First-principles data

1. silicon–gallium neutral-atom pair in isolation, lowest state found, referenced to the free atoms: scalar-relativistic MP2 (remark: not checked against measurements) interaction energy ΔE_int at 0.2 Å 8280.1 eV, interaction energy ΔE_int at 0.25 Å 5188.8 eV, interaction energy ΔE_int at 0.3 Å 3391.5 eV, interaction energy ΔE_int at 0.35 Å 2286.8 eV, interaction energy ΔE_int at 0.4 Å 1592.1 eV, interaction energy ΔE_int at 0.45 Å 1147.6 eV
2. stack of N-terminated rock-salt TiN(111) (bottom) and fcc Rh(111) (top), bottom-to-top order, 7:9 surface-cell match, maximum strain 0.9%, 19° twist between close-packed rows of successive crystals: PBEsol (remark: the same calculation in r2SCAN missed its lab check; an idealized interface) work of adhesion Wad of the TiN (lower)/Rh (upper) interface 2.48 J m⁻²